Computed values

| Formula | Case | Theory | Average W–F bond length [Å] | Mean distance from tungsten to its oxo oxygen atoms [Å] | Mean W–O(hydroxo) distance [Å] | Number of hydrogen bonds accepted from the solute by outer-shell water molecules | Number of hydrogen bonds accepted from outer-sphere water molecules |
|---|---|---|---|---|---|---|---|
| [WOF(OH)3]− in water | trigonal-bipyramidal coordination, one unpaired electron | B3LYP-D4/C-PCM with 12 explicit outer waters | 1.998 | 1.726 | 1.982 | 3 | 7 |